{"formula": "VBr3⁻ formation by electron attachment to gas-phase VBr4 with loss of a neutral bromine atom", "xc": "r2SCAN-D4//ωB97X-D3(BJ)", "remark": "not checked against measurements", "thermochemical threshold energy at 0 K [eV]": 0.04}
{"formula": "the gas-phase dissociative electron attachment e⁻ + IrCl(CO)2 → Ir(CO)2 + Cl⁻", "xc": "CCSD(T)//ωB97X-D3(BJ)", "remark": "not checked against measurements", "thermochemical threshold energy at 0 K [eV]": 0.41}
{"formula": "gas-phase dissociative ionization e⁻ + SnF4(NMe3) → SnF4 + NMe3⁺ + 2 e⁻", "xc": "ωB97M-V//ωB97X-D3(BJ)", "remark": "not checked against measurements", "thermochemical threshold energy at 0 K [eV]": 9.21}
{"formula": "reaction AsHI(g) + e⁻ → AsH⁺(g) + I(g) + 2e⁻", "xc": "r2SCAN-D4//ωB97X-D3(BJ)", "remark": "not checked against measurements", "thermochemical threshold energy at 0 K [eV]": 11.94}
{"formula": "gas-phase dissociative electron attachment e⁻ + MoMeF4 → MoF4 + CH3⁻", "xc": "B2GP-PLYP-D3(BJ)//ωB97X-D3(BJ)", "remark": "not checked against measurements", "thermochemical threshold energy at 0 K [eV]": 1.90}
{"formula": "gas-phase dissociative ionization e⁻ + SiH3CH2SiH2Me → SiH3CHSiH2CH3 + H⁺ + 2 e⁻", "case": "parent molecule: 1,3-disilabutane", "xc": "CCSD(T)//ωB97X-D3(BJ)", "remark": "not checked against measurements", "thermochemical threshold energy at 0 K [eV]": 17.80}
{"formula": "gas-phase EI fragmentation pathway MoCl(NH2) + e⁻ → Mo(NH2) + Cl⁺ + 2e⁻", "xc": "B2GP-PLYP-D3(BJ)//ωB97X-D3(BJ)", "remark": "not checked against measurements; a structure keeps a stray imaginary mode", "thermochemical threshold energy at 0 K [eV]": 17.38}
{"formula": "reaction GeCl3Br(g) + e⁻ → GeCl2Br⁺(g) + Cl⁻(g) + e⁻", "xc": "CCSD(T)//ωB97X-D3(BJ)", "remark": "not checked against measurements", "thermochemical threshold energy at 0 K [eV]": 8.56}
{"formula": "gas-phase dissociative electron attachment e⁻ + HfCl3(NMe2) → HfCl2(NMe2) + Cl⁻", "xc": "PBE0-D3(BJ)//ωB97X-D3(BJ)", "remark": "not checked against measurements", "thermochemical threshold energy at 0 K [eV]": 1.72}
{"formula": "reaction AsF2Br(g) + e⁻ → AsFBr⁺(g) + F⁻(g) + e⁻", "xc": "CCSD(T)//ωB97X-D3(BJ)", "remark": "not checked against measurements", "thermochemical threshold energy at 0 K [eV]": 10.03}
{"formula": "the gas-phase dissociative ionization e⁻ + MoSCl4 → MoCl4 + S⁺ + 2 e⁻", "xc": "B2GP-PLYP-D3(BJ)//ωB97X-D3(BJ)", "remark": "not checked against measurements", "thermochemical threshold energy at 0 K [eV]": 13.66}
{"formula": "gas-phase ion-pair formation e⁻ + IO → O⁻ + I⁺ + e⁻", "xc": "B2GP-PLYP-D3(BJ)//ωB97X-D3(BJ)", "remark": "not checked against measurements", "thermochemical threshold energy at 0 K [eV]": 10.93}
{"formula": "reaction As2H4(g) + e⁻ → AsH2AsH⁺(g) + H(g) + 2e⁻", "case": "parent molecule: diarsane", "xc": "ωB97M-V//ωB97X-D3(BJ)", "thermochemical threshold energy at 0 K [eV]": 11.23}
{"formula": "reaction RuF3(OH)(g) + e⁻ → RuF2(OH)⁺(g) + F(g) + 2e⁻", "xc": "CCSD(T)//ωB97X-D3(BJ)", "remark": "not checked against measurements; a ground state's spin is unsure", "thermochemical threshold energy at 0 K [eV]": 13.25}
{"formula": "gas-phase dissociative electron attachment e⁻ + Ti(vinyl)4 → Ti(vinyl)3 + C2H3⁻", "xc": "PBE0-D3(BJ)//ωB97X-D3(BJ)", "remark": "not checked against measurements", "thermochemical threshold energy at 0 K [eV]": 2.01}
{"formula": "gas-phase dissociative electron attachment e⁻ + GeCpMe3 → GeMe3⁻ + Cp", "xc": "ωB97M-V//ωB97X-D3(BJ)", "remark": "not checked against measurements", "thermochemical threshold energy at 0 K [eV]": 1.54}
{"formula": "the gas-phase dissociative ionization e⁻ + CF2Cl → CF2 + Cl⁺ + 2 e⁻", "xc": "r2SCAN-D4//ωB97X-D3(BJ)", "remark": "not checked against measurements", "thermochemical threshold energy at 0 K [eV]": 15.49}
{"formula": "gas-phase dissociative ionization e⁻ + NMe → N + CH3⁺ + 2 e⁻", "xc": "CCSD(T)//ωB97X-D3(BJ)", "remark": "not checked against measurements", "thermochemical threshold energy at 0 K [eV]": 12.81}
{"formula": "gas-phase ion-pair formation e⁻ + GaCl3(NCMe) → GaCl2(NCMe)⁺ + Cl⁻ + e⁻", "case": "NCMe: acetonitrile", "xc": "B2GP-PLYP-D3(BJ)//ωB97X-D3(BJ)", "remark": "not checked against measurements", "thermochemical threshold energy at 0 K [eV]": 7.21}
{"formula": "the gas-phase ion-pair formation e⁻ + ZnHF → ZnF⁺ + H⁻ + e⁻", "xc": "PBE0-D3(BJ)//ωB97X-D3(BJ)", "remark": "not checked against measurements", "thermochemical threshold energy at 0 K [eV]": 12.23}
{"formula": "gas-phase dissociative electron attachment e⁻ + CuCp(PF3) → Cu(PF3)⁻ + Cp", "xc": "r2SCAN-D4//ωB97X-D3(BJ)", "remark": "not checked against measurements", "thermochemical threshold energy at 0 K [eV]": 2.53}
{"formula": "gas-phase dissociative electron attachment e⁻ + ZnMe(vinyl) → ZnMe⁻ + C2H3", "xc": "CCSD(T)//ωB97X-D3(BJ)", "remark": "not checked against measurements", "thermochemical threshold energy at 0 K [eV]": 2.74}
{"formula": "gas-phase dissociative ionization e⁻ + Al(SiMe3)Cl → Al(SiMe3)⁺ + Cl + 2 e⁻", "xc": "PBE0-D3(BJ)//ωB97X-D3(BJ)", "remark": "not checked against measurements", "thermochemical threshold energy at 0 K [eV]": 10.56}
{"formula": "gas-phase dissociative ionization e⁻ + Ti(NMe2)(OH)3 → Ti(OH)3 + NMe2⁺ + 2 e⁻", "xc": "r2SCAN-D4//ωB97X-D3(BJ)", "remark": "not checked against measurements; a ground state's spin is unsure; the ion is taken intact, though it has a lower isomer", "thermochemical threshold energy at 0 K [eV]": 11.70}